formula; space group; case; method; result
Al5AsP3Sb; Cm; -; PBEsol; volume 22.5 A^3/atom
CoSe; -; S_Se defect in a sheet, 1 of 18 replaced; r²SCAN; electron work function 4.51 eV
Fe2MnNi3; P4/nmm, No. 129; -; MEAM (force field); volume 11.6 A^3/atom
FRb3S; Pm-3m, No. 221; -; PBEsol; calculated energy band gap 2.07 eV